PET-OMat-S+D3(BJ) (machine-learned potential) gives the strontium magnesium antimonide SrMg2Sb2 (P-3m1) (ε_biax = -1% in the (0001) plane) a mean lattice thermal conductivity at 300 K of 6.946 W/(m K), a lattice thermal conductivity across the c axis at 300 K of 6.880 W/(m K), a lattice thermal conductivity along the c axis at 300 K of 7.077 W/(m K) and a mean lattice thermal conductivity at 300 K with a single isotope of each element of 7.040 W/(m K).
GGA-PBE predicts that boron nitride (F-43m) (ε_biax = +2% in the (110) plane) has an electron effective mass of 0.39 m_e.
PET-OMAD-S (machine-learned potential) predicts that Sc2GaN3 (I4/mmm) has a volume of 11 Å³/atom.
GGA-PBEsol predicts that cubic BAs (F-43m) (-2.4% biaxial strain in the (001) plane) has a Poisson's ratio (Hill average) of 0.177, a longitudinal speed of sound in a polycrystal of 7.950 km/s, a transverse speed of sound in a polycrystal of 4.981 km/s and an elastic Debye temperature of 691.5 K. In the lab, unstrained BAs (cubic, F-43m) shows a Poisson's ratio of 0.22. In the lab, unstrained BAs (zincblende, F-43m) shows a Debye temperature of 800 K.